triclinic TlC$_{4}$F (P1) / r²SCAN+rVV10 / magnetic moment per atom: 0.00 μ_B/atom